With PET-OMAD-S+D3(BJ) (machine-learned potential), we obtain for t-zirconia (+3% shear strain between [100] and [001]) a strain energy E_s of 1.578 meV/atom and a shear stress of 1.520 GPa.